When Cr6SnPb (Pm-3) is calculated with DFT-PBEsol, the mean density of states in a window of roughly ±0.2 eV centred on EF is 0.952 states/eV per atom.
When Pt₃Pd₂Cu (P3̄m1) (external pressure of 3 GPa) is calculated with vdW-DF3-opt2, the mean density of states in a window of roughly ±0.2 eV centred on EF is 1.524 states/eV per atom.
We ran DFT (LDA) on NiAgPt (Imma) (external pressure of 4.5 GPa) and found that its mean density of states in a window of roughly ±0.2 eV centred on EF is 1.400 states/eV per atom, its spin polarization around the Fermi energy is -49.10 % and its maximum local spin moment is 0.441 μ_B.
We ran DFT (r2SCAN) on Ta2Si (I4/mmm) and found that its mean density of states in a window of roughly ±0.2 eV centred on EF is 0.458 states/eV per atom, its mean magnitude of the group velocity on the Fermi surface is 5.630 10⁵ m/s, its Voigt–Reuss–Hill shear modulus is 100.3 GPa, its Hill-averaged Young's modulus is 258.7 GPa, its elastic stiffness coefficient c11 is 312.2 GPa and its elastic stiffness coefficient c12 is 153.9 GPa.